DFT results

Task: estimate the r²SCAN result for TaZn2 (Fd-3m).
Answer: density of states at the Fermi level 0.38 per eV per atom

Task: estimate the r²SCAN result for LaY3Mg (C2/m, #12).
Answer: density of states at the Fermi level 0.85 per eV per atom

Task: estimate the r²SCAN result for La2Pt6CuB (R-3m, #166).
Answer: density of states at the Fermi level 0.32 per eV per atom

Q: What does r²SCAN give for Ca5AgAl2 (I4/mcm, #140)?
A: The density of states at the Fermi level is 0.73 per eV per atom.

Task: estimate the r²SCAN result for Gd6Ni2Sn (Immm, #71).
Answer: density of states at the Fermi level 0.60 per eV per atom

Q: What does r²SCAN+rVV10 give for AgTe2Se4 (P-1, #2)?
A: The density of states at the Fermi level is 0.38 per eV per atom.

Task: estimate the r²SCAN result for Ba3SrTe2O9 (P-3m1).
Answer: density of states at the Fermi level 0.010 per eV per atom

Q: What does r²SCAN give for Pt9Ag3B5 (P-62m, #189)?
A: The density of states at the Fermi level is 0.22 per eV per atom.

Task: estimate the r²SCAN result for Au2Al (Pnnm).
Answer: density of states at the Fermi level 0.24 per eV per atom

Q: What does r²SCAN give for Ti2CoNiIr2Ga2 (P-4m2)?
A: The density of states at the Fermi level is 0.47 per eV per atom.

Q: What does r²SCAN give for LiEu4Ti3O12 (P-1, #2)?
A: The density of states at the Fermi level is 0.69 per eV per atom.

Q: What does r²SCAN give for Hf6MnSb2 (P-62m, #189)?
A: The density of states at the Fermi level is 0.41 per eV per atom.

Task: estimate the r²SCAN result for Sc3IrZn (Cmcm, #63).
Answer: density of states at the Fermi level 0.45 per eV per atom

Task: estimate the r²SCAN result for Y3As2S (P-3m1, #164).
Answer: density of states at the Fermi level 0.25 per eV per atom

Task: estimate the r²SCAN+rVV10 result for Ba11P10 (I4/mmm).
Answer: density of states at the Fermi level 0.35 per eV per atom

Task: estimate the r²SCAN+U result for Sr3Fe2NbO9 (P-3m1, #164).
Answer: density of states at the Fermi level 0.085 per eV per atom

Task: estimate the r²SCAN result for Ni2RhGa (P4/mmm, #123).
Answer: density of states at the Fermi level 0.69 per eV per atom

Q: What does r²SCAN give for Ti2CuAs3 (P-4m2)?
A: The density of states at the Fermi level is 0.52 per eV per atom.

Q: What does r²SCAN give for BaIrSn5 (P4/mmm, #123)?
A: The density of states at the Fermi level is 0.28 per eV per atom.

Task: estimate the r²SCAN+rVV10 result for Ag3InCl8 (C2/m, #12).
Answer: density of states at the Fermi level 0.46 per eV per atom

Q: What does r²SCAN give for Zr2OsSi2 (P4/mbm, #127)?
A: The density of states at the Fermi level is 0.30 per eV per atom.

Task: estimate the r²SCAN result for Pd3Ag2Au4 (C2/m, #12).
Answer: density of states at the Fermi level 0.29 per eV per atom

Task: estimate the r²SCAN result for YRuB4 (Pbam, #55).
Answer: density of states at the Fermi level 0.13 per eV per atom

Task: estimate the r²SCAN result for Ni6ZnGa5 (Cmmm, #65).
Answer: density of states at the Fermi level 0.44 per eV per atom

Task: estimate the r²SCAN result for La4CoNi3 (Pmm2, #25).
Answer: density of states at the Fermi level 0.75 per eV per atom

Q: What does r²SCAN give for HfZr5In2 (Pbam, #55)?
A: The density of states at the Fermi level is 0.71 per eV per atom.

Q: What does r²SCAN give for Y2ScGa2 (P4/mbm)?
A: The density of states at the Fermi level is 0.67 per eV per atom.

Task: estimate the r²SCAN result for Ag3Au12Sn (P4/mmm, #123).
Answer: density of states at the Fermi level 0.29 per eV per atom

Q: What does r²SCAN+rVV10 give for Ba6S5 (C2/m, #12)?
A: The density of states at the Fermi level is 0.37 per eV per atom.

Q: What does r²SCAN give for ScTi2B6 (P6/mmm)?
A: The density of states at the Fermi level is 0.20 per eV per atom.

Q: What does r²SCAN+rVV10 give for HfTiTe3 (P21/m, #11)?
A: The density of states at the Fermi level is 0.42 per eV per atom.

Q: What does r²SCAN give for Pd8PtAl2 (C2/m, #12)?
A: The density of states at the Fermi level is 0.77 per eV per atom.